{"compound": "Mo (110), bare", "system": "reaction MoCl5 → MoCl4* + Cl* at a full inhibitor layer of methanesulfonic acid (bound by MeSO3H → CH3SO3* + ½ H2; 5.9 per nm²), in-plane cell area 1.54 nm²", "method": "r²SCAN+rVV10", "remark": "the inhibitors move aside, over an unknown barrier", "partial charge of the reacting Cl atom at the transition state from Bader analysis [e]": -0.64}